{"formula": "Ra3Sr3S2O4", "sg": "P-1", "xc": "r²SCAN+D3(BJ)", "remark": "doubtful: the cell and its end members may not have kept one structure", "energy of mixing from RaSrS2 and RaSrO2 in the R-3m structure [meV/atom]": 108.0}